Calculated properties

Formula & Space group & Theory & Remark & Electron effective mass m* [m0] \\
\hline
AlInGa2O4F4 & Amm2 & r2SCAN meta-GGA & - & 0.34 \\
MgBeGe2P4 & I-4 & GGA-PBEsol & doubtful & 0.41 \\